With BEEF-vdW, we obtain for monoclinic Cu2CdSnSe3Te in Cm, #8 a ΔEf of -0.3 eV/atom.
With DFT-r2SCAN, we obtain for rhombohedral Al4P2AsSb in R3m, #160 (under an applied pressure of 2 GPa) an a-axis lattice constant of 3.991 Å, a lattice parameter c of 39.30 Å, a calculated density of 3.369 g/cc, an average nearest-neighbor distance of 2.406 Å, a minimum first-shell coordination distance d_min of Sb of 2.549 Å and a maximum distance from Sb to its first-shell neighbors of 2.632 Å.